{"compound": "cyclo[C(C(C)(CH2))CCC(CH3)(O)CHCH]* + O* → cyclo[C(C(C)(CH))CCC(CH3)(O)CHCH]* + OH* on Ru(10-11)", "method": "rev-vdW-DF2", "C-H distance in the transition state (breaking bond) [Å]": 1.56, "H-O distance in the transition state (forming bond) [Å]": 1.14, "magnitude of the transition state's imaginary frequency (rigid slab) [cm-1]": 1151, "net Bader charge on the adsorbate in the transition state [e]": -2.63, "zero-point correction to the forward barrier [eV]": -0.17}
{"compound": "loss of one H atom from adsorbed CH2CHCC to the Mo(321) surface, leaving CHCHCC* and H*", "method": "rev-vdW-DF2", "C-H distance in the transition state (breaking bond) [Å]": 1.63, "magnitude of the transition state's imaginary frequency (rigid slab) [cm-1]": 1045, "net Bader charge on the adsorbate in the transition state [e]": -1.99, "zero-point correction to the forward barrier [eV]": -0.15}